DFT results

crystal; system; method; remark; result
a-In–Ga–Zn–O with cation ratio In:Ga:Zn = 10:1:1; O atom (bonded to 4 In at 2.10 to 2.36 Å), quenched structure 3, no defects; LAK on r2SCAN geometries; "such values missed their lab check; a learned potential made the glass"; ¹⁷O quadrupolar coupling constant C_Q -2.07 MHz
gaseous BMe2(NMe3); name: dimethyl(trimethylamine)boron; ωB97M-V without VV10//ωB97X-D3(BJ); -; electric dipole moment 4.81 D
the Al adatom on Al-terminated C2/m CuAl(11-1); top atoms shifted to the lowest form found in the cut's own cell, cell with β = 125°; RPBE; "the same calculation in r2SCAN missed its lab check on pure metals' adatoms; a lower path may exist; another, rearranged cut of this plane is lower; this form of the face wouldn't be stable in equilibrium"; migration energy perpendicular to [1-10] 0.81 eV
amorphous SiO2 with 4.1 OH/nm²; "reaction C4H12NOSi* + H* → C4H13NOSi at a full inhibitor layer of bis(dimethylamino)dimethylsilane (bound by SiMe2(NMe2)2 + H* → SiC4H12N* + C2H7N; 2.1 per nm²), supercell area of 1.45 nm²"; r2SCAN+rVV10; "this method missed its lab check on layers' densities and losses; a lower path may exist; one patch of a glass that a learned potential made; the products lie above the transition state; the slab has a lower form"; Ea 1.70 eV